Simulation summary

We ran PBEsol on Sc_Co in D019 Co3Mo (1 in 18) and found that its electronic density of states near the Fermi level (within about 0.4 eV) is 1.007 states/eV per atom, its M_tot per cell is 0.001 μ_B and its highest spin moment of any atom is 0.000 μ_B. We ran r2SCAN on Va_N⁰ in CN3S3Sc8 in R-3m (30-atom cell) and found that its electronic density of states near the Fermi level (within about 0.4 eV) is 0.387 states/eV per atom. When Bi substituting for Ta in Zr3TaS8 in R-3m (1 in 4) is calculated with HISS, the electronic density of states near the Fermi level (within about 0.4 eV) is 0.188 states/eV per atom. We ran HSE06 on Zn substituting for Al (site 1 of 2) in Ba2Al3 in P-1 (1 in 18) and found that its electronic density of states near the Fermi level (within about 0.4 eV) is 0.483 states/eV per atom. We ran optPBE-vdW on Au_Ta (site 1 of 3) in Ta5Si3 (pentatantalum trisilicide) in Fmmm (1 in 20) and found that its electronic density of states near the Fermi level (within about 0.4 eV) is 0.407 states/eV per atom. When In_Ge in CaGePRh2 in I4mm (11.1% In) is calculated with r2SCAN, the electronic density of states near the Fermi level (within about 0.4 eV) is 0.450 states/eV per atom. We ran PBEsol on Zn_Au⁰ in AuNi2Zn in P4/mmm (32-atom cell) and found that its electronic density of states near the Fermi level (within about 0.4 eV) is 1.040 states/eV per atom, its spin polarization near the Fermi level is -15.44 %, its M_tot per cell is 2.301 μ_B and its highest spin moment of any atom is 0.163 μ_B. We ran PBEsol on Ar_i⁰ in CrF6Hg in R-3 (32-atom cell) and found that its electronic density of states near the Fermi level (within about 0.4 eV) is 0.476 states/eV per atom, its spin polarization near the Fermi level is 100 %, its M_tot per cell is 8 μ_B and its highest spin moment of any atom is 1.734 μ_B. When Va_Sr⁰ in In6Mg2Sr in Immm (36-atom cell) is calculated with LDA, the electronic density of states near the Fermi level (within about 0.4 eV) is 0.391 states/eV per atom. When a neutral H interstitial in Ag8Ga in I4/mmm (27-atom cell) is calculated with r2SCAN, the electronic density of states near the Fermi level (within about 0.4 eV) is 0.246 states/eV per atom. When In_Si (site 1 of 3) in FePt3Si4Y2 in C222 (1 in 12) is calculated with MS-PBEl (remark: doubtful: the average over energy may be far from the value at the Fermi level itself, and can even change the other way), the electronic density of states near the Fermi level (within about 0.4 eV) is 0.394 states/eV per atom. When a neutral Ge interstitial in Co3NiGe8 in C2 (36-atom cell) is calculated with SOGGA, the electronic density of states near the Fermi level (within about 0.4 eV) is 0.352 states/eV per atom. We ran r2SCAN on Ca_Sr in Ge3Mg4SnSr2 in C222 (1 in 6) (remark: doubtful) and found that its electronic density of states near the Fermi level (within about 0.4 eV) is 0.175 states/eV per atom. We ran HSE06 on Pt_Cu in Cu2GeTe3 (copper germanium telluride) in Cm (1 in 10) and found that its electronic density of states near the Fermi level (within about 0.4 eV) is 0.189 states/eV per atom. We ran HISS on P substituting for Te in PtTe in R-3m (1 in 26) and found that its electronic density of states near the Fermi level (within about 0.4 eV) is 0.346 states/eV per atom. We ran HSE06 on Ge_Al in AlTa in I4_1/amd (1 in 18) and found that its electronic density of states near the Fermi level (within about 0.4 eV) is 0.446 states/eV per atom. We ran OFR2 on La_Y in Al2CaPd4Y in P-6m2 (1 in 4) and found that its electronic density of states near the Fermi level (within about 0.4 eV) is 0.499 states/eV per atom. We ran SCAN on Hf_Ti in Al6TiW in C2/m (1 in 6) and found that its electronic density of states near the Fermi level (within about 0.4 eV) is 0.270 states/eV per atom. We ran HSE06 on a neutral Pd-on-Ga antisite in Pd4Cu3Ga in I4/mmm (32-atom cell) and found that its electronic density of states near the Fermi level (within about 0.4 eV) is 0.198 states/eV per atom. When NbRu2Ta2W in Cmmm is calculated with PBEsol, the electronic density of states near the Fermi level (within about 0.4 eV) is 0.740 states/eV per atom. When Co_i⁰ in Co2NbTe3 in P2_1/m (24-atom cell) is calculated with r2SCAN, the electronic density of states near the Fermi level (within about 0.4 eV) is 0.410 states/eV per atom, the spin polarization near the Fermi level is -46.82 %, the M_tot per cell is 11.72 μ_B and the highest spin moment of any atom is 1.924 μ_B. We ran WC on Ta_Ca in Al4CaIrSi2 in P4/mmm (1 in 4) and found that its electronic density of states near the Fermi level (within about 0.4 eV) is 0.352 states/eV per atom. We ran HSE06 on Si_Rh⁰ in NbRhSi in Pnma (24-atom cell) and found that its electronic density of states near the Fermi level (within about 0.4 eV) is 0.325 states/eV per atom. When Pb_Mo in Al5Mo in C2/c (1 in 6) is calculated with HSEsol, the electronic density of states near the Fermi level (within about 0.4 eV) is 0.304 states/eV per atom.